Simulation summary

Formula & Space group & Functional & CIE L* & Color coordinate a* & b* value & Chroma (C*$_{ab}$) \\
\hline
Mg-Pt compound Mg$_5$Pt & Cmcm & r2SCAN & 93 & 0.00 & 3 & 3 \\
La$_2$TiRh$_3$P$_4$ (lanthanum titanium rhodium phosphide) & P$\bar{4}$m2 & r2SCAN & 75 & -2 & 7 & 8 \\
La$_2$Co$_3$RuP$_4$ (lanthanum cobalt ruthenium phosphide) & P$\bar{4}$m2 & r2SCAN & 76 & 0.00 & 7 & 7 \\
Sc-Ag-Zn compound Sc$_2$AgZn$_2$ & P4/mbm & r2SCAN & 76 & 5 & -8 & 10 \\
ThBC & P4122 & r2SCAN & 68 & 3 & 8 & 8 \\
La-Pt-Zn-Ga compound La$_2$Pt$_3$Zn$_4$Ga & P$\bar{4}$m2 & r2SCAN & 78 & 4 & 8 & 9 \\
Y2Ir5SnSi2 & P4/mbm & r2SCAN & 76 & 4 & 10 & 11 \\
Sc$_3$Rh$_5$Si$_2$ (scandium rhodium silicide) & P4/mbm & r2SCAN & 72 & 8 & 2 & 8 \\
Sc-Zr-Ru compound Sc$_2$ZrRu$_3$ & P4/mmm & r2SCAN & 74 & 0.00 & 4 & 4 \\
Zr-Fe-Ir compound Zr$_5$Fe$_4$Ir & P4/mmm & r2SCAN & 76 & 2 & 2 & 2 \\
Ni$_3$AsSe & Pmc2$_1$ & r2SCAN & 80 & -1 & 8 & 8 \\
Y$_2$AuSi (yttrium gold silicide) & P2$_1$/m & r2SCAN & 74 & 0.00 & 6 & 6 \\
SrRhIrSn2 & P4/nmm & r2SCAN & 79 & 1 & 6 & 6 \\
InGeTe & R$\bar{3}$m & r²SCAN+rVV10 & 68 & 0.00 & -5 & 5 \\
PtSi2 & Pnnm & r2SCAN & 69 & 0.00 & -7 & 7 \\
AgTe$_2$Se & I4mm & r²SCAN+rVV10 & 88 & 3 & -3 & 4 \\
NiIrTe$_4$ (nickel iridium telluride) & P2/m & r²SCAN+rVV10 & 79 & 1 & 7 & 7 \\
InTaS$_2$ (indium tantalum sulfide) & P$\bar{6}$m2 & r2SCAN & 66 & 6 & 6 & 8 \\
Sn3P4 & C2/m & r2SCAN & 77 & -1 & 1 & 1 \\
Ba-Sr-Ca-Zn compound BaSr$_2$CaZn & P4/mmm & r2SCAN & 78 & 2 & 0.00 & 2 \\
Au-Bi compound Au$_5$Bi & Cmmm & r2SCAN & 88 & -1 & 8 & 9 \\
LaPd2Al3 & Cmcm & r2SCAN & 79 & -3 & 6 & 7 \\
Ca-La-Pd-Ga compound CaLaPdGa & F$\bar{4}$3m & r2SCAN & 76 & -9 & -1 & 9 \\
Ca-Ni-In compound CaNiIn$_5$ & P4/mmm & r2SCAN & 87 & 0.00 & -1 & 1 \\